Simulation summary

B3LYP-D4/C-PCM with no outer waters run on [Au(NH2OH)2]⁺(aq), linear, singlet, ligand bound by 2 amine N, protonated at O on N ×2; ligand, in any protonation state: hydroxylamine finished: r(Au–N_amine) = 2.067 Å